{"formula": "MgLu2GeO6", "sg": "#146", "case": "+1.2% biaxial strain in the (0001) plane", "xc": "DFT-PBEsol", "cell volume per atom [Å³/atom]": 11.3}
{"formula": "Ti2Ni2GeSi", "sg": "#160", "xc": "PET-OMat-S (machine-learned potential)", "lowest optical phonon frequency at Γ (imaginary shown as negative) [1/cm]": 142.8, "isotropic average of the lattice thermal conductivity tensor at 300 K [W/(m K)]": 19.09, "κph(300 K) perpendicular to the c axis [W/(m K)]": 19.78, "κL along the c axis at 300 K [W/(m K)]": 17.70, "directionally averaged lattice thermal conductivity at 300 K without isotope scattering [W/(m K)]": 20.62}
{"formula": "BeCu2Cl4", "sg": "I-42m", "xc": "PET-OMat-S (machine-learned potential)", "cell volume per atom [Å³/atom]": 20.7}
{"formula": "InB3N3P", "sg": "#160", "xc": "HSE12s", "computed band gap [eV]": 1.06}